| crystal | space group | case | method | remark | magnetic moment per atom [μ_B/atom] |
|---|---|---|---|---|---|
| CoNiSi₂ | Pmm2 | +1.5% shear strain between [001] and [010] | PBE | - | 0.08 |
| Sr₂ZrRuO₆ | P4/mmm | - | AM05 | not the ground state; doubtful | 0.00 |
| MoReTe₄ | P6̄m2 | - | PBE | - | 0.09 |
| Ta2Ni3Ge | P63/mmc | - | PBE | - | 0.00 |
| Y₂Ag₃CrF₁₂ | P3 | - | r²SCAN | - | 0.17 |
| 2H-AgNiO₂ | P6₃/mmc | - | LDA+U | - | 0.25 |
| Sr2TiRuO6 | P4/mmm | +4.5% shear strain between [100] and [001] | PBE | - | 0.07 |
| ZrVSe₂Te₂ | - | 2D sheet | HSEsol | doubtful | 0.28 |
| CaScFe₄ | F4̄3m | - | PBE | - | 0.91 |
| CuNiGe₂O₆ | C2/c | - | PBE+U | - | 0.00 |
| L11 NiCu | R-3m | +1% biaxial strain in the (0001) plane | PBEsol | doubtful | 0.05 |
| TiNbO₄ | I4̄m2 | +0.8% uniaxial strain along [110] | r²SCAN | - | 0.13 |
| K₄CuCrS₄ | I222 | +1% biaxial strain in the (001) plane | PW91 | - | 0.30 |
| MgMn | Pm3̄m | on the lattice of LiMg | PBEsol | - | 1.92 |
| ordered Hf₀.₅Ti₀.₅FeH | Amm2 | - | PBE+rVV10L | - | 0.08 |
| MnTiO₄ | Cmmm | +1.6% biaxial strain in the (100) plane | LDA | - | 0.00 |
| HfMn₆Ga₆ | P6/mmm | - | PBE | - | 0.58 |
| TmAgGe | P6̄2m | - | LDA | - | 0.49 |
| K₂Sb₂Ni₂O₇ | P3̄m1 | - | r²SCAN | - | 0.00 |
| Fe₃Co₂ | I4/mmm | +1.5% biaxial strain in the (001) plane | PBEsol | - | 2.27 |
| Sr₃CoTaO₇ | Aea2 | - | r²SCAN | - | 0.00 |
| CoMn₂SnO₆ | R3 | - | r2SCAN+rVV10 | - | 1.10 |
| CrNbVN3 | P-6 | - | revPBE | - | 0.23 |
| Cu₂NiAl | F4̄3m | on the lattice of Cu2NiSn | WC | - | 0.00 |